Calculated properties

Si3N4 on the polar faces of GaN, N atom (bonded to 2 Si at 1.73 to 1.74 Å and 1 Ga at 1.88 Å; 2.9 Å from the defect's centre; 1.1 Å into the amorphous Si3N4 from the interface at the Ga face (0001) of GaN) at an N dangling bond (backed by two Si and one Ga) (charge -1; 1.3 Å into the amorphous Si3N4 from the interface at the Ga face (0001) of GaN) in a stack | r2SCAN ΔSCF on HSE06 geometries (remark: atoms' shifts narrowly missed their lab check; one small model of the interface; includes this model's interface dipole) | shift in the nitrogen 1s core-electron binding energy from its mean inside the pristine GaN -1.00 eV
monoclinic HfO2(010) between TiN(001) electrodes with 7.5 more O per nm², N atom (bonded to 5 Ti at 2.01 to 2.20 Å; 2.9 Å from the defect's centre; 2.5 Å into the electrode from the electrode's outer plane) at interstitial O (2.4 Å into the electrode from the electrode's outer plane) in a stack | LAK ΔSCF on r2SCAN geometries (remark: atoms' shifts narrowly missed their lab check; one small model of the interface; includes a wider rearrangement of the stack) | change in the same atom's N 1s binding energy on introducing the defect -0.20 eV
wurtzite gallium mononitride (No. 186), cadmium-on-gallium substitution next to a boron-on-gallium substitution, charge -1, atom: N with 1 B at 1.57 Å, 2 Ga at 1.95 to 1.96 Å and 1 Cd at 2.21 Å, 1.6 Å from the defect | PBEsol ΔSCF on r2SCAN geometries (remark: such values missed their lab check) | N 1s binding energy shift with respect to the pristine bulk -0.72 eV
hydroxylated (-111) face of monoclinic-phase ZrO2 bearing 4.5 bridging OH groups per square nanometer, N atom (bonded to 2 C and Ti; one of 2 alike) of intact adsorbed Ti(NMe2)4, adsorption density 0.75 nm⁻² | r2SCAN ΔSCF on r2SCAN+rVV10 geometries (remark: not checked against measurements; a bond of the surface opens) | N 1s core-electron binding energy shift ΔCEBE relative to N with 2 C and Ti as bonded neighbours in Ti(NMe2)4 vapour -0.37 eV | initial-state part of the N 1s shift (relative to N bonded to 2 C and Ti in gaseous Ti(NMe2)4) 0.71 eV | final-state (screening) part of the N 1s shift (relative to N bonded to 2 C and Ti in gaseous Ti(NMe2)4) -1.08 eV